First-principles data

With DFT (PBEsol), we obtain for a single Sn adatom at a triangular-microfacet step edge (B step) on the (0001) face of Ti (remark: the adatom is metastable, as it's lower once it enters or rearranges the surface) a shortest distance to an Ti atom at the bottom of the step of 2.72 Å and an absolute Hirshfeld spin magnetic moment at the base of the step of 0.00 Bohr magnetons.